crystal & space group & theory & shear modulus G [GPa] & elastic modulus (E) [GPa] & negative ratio of transverse to axial strain & ρ [g/cm^3] & modulus of hydrostatic compression [GPa] & universal elastic anisotropy (A$_{U}$) & expt. \\
\hline
AsTe & Fm-3m & r2SCAN+rVV10 & 22.9 & 61.9 & 0.35 & 6.63 & 70.7 & 3.9 & - \\
Ca1 Fe1 O14 P4 V1 & P1 & r2SCAN+U & 43.3 & 107 & 0.23 & 3.12 & 61.6 & 0.88 & - \\
Ga1 Se2 & P$\bar{1}$ & r2SCAN+rVV10 & 13.9 & 34.8 & 0.25 & 4.92 & 19.2 & 3.9 & - \\
Au2 Pd9 Pt1 & P4/mmm & DFT (r2SCAN) & 49.9 & 137 & 0.38 & 13.9 & 184 & 0.92 & - \\
SrCo2(AsO4)2 & P-1 & r2SCAN+U & 35.5 & 91.7 & 0.29 & 4.81 & 66.2 & 1.1 & - \\
In1 Sc2 Si1 & P2$_{1}$/m & DFT (r2SCAN) & 47.4 & 119 & 0.26 & 4.56 & 82.1 & 0.98 & - \\
Au2 Bi1 Ho5 & I4/mcm & DFT (r2SCAN) & 27.1 & 71.8 & 0.33 & 11.3 & 68.6 & 0.73 & - \\
Sr2ZnMoO6 & P21/c & DFT (r2SCAN) & 60.3 & 159 & 0.32 & 5.78 & 149 & 0.43 & - \\
cubic Dy$_{2}$O$_{3}$ & - & DFT (r2SCAN) & 67.5 & 177 & 0.31 & 8.33 & 156 & 0.11 & shear modulus = 64.4 GPa (Mn2O3 type, polycrystal, 298 K, resonance), Young's modulus = 170.5 GPa (ceramic, pore-free), Poisson's ratio = 0.313 (Mn2O3 type, polycrystal, 298 K, resonance), density = 8300 kg/m³, or 8.3 g/cm³, bulk modulus = 150 GPa (293 K) \\
Ca1 La4 Y1 & P4/mmm & DFT (r2SCAN) & 14.9 & 37.1 & 0.24 & 4.96 & 23.7 & 1.6 & - \\
Co1 Pt9 Zn2 & P4/mmm & DFT (r2SCAN) & 83.1 & 223 & 0.35 & 18.4 & 241 & 0.41 & - \\
Al3 Ca2 Pt1 & R$\bar{3}$m & DFT (r2SCAN) & 55.9 & 137 & 0.22 & 5.00 & 82.7 & 0.07 & - \\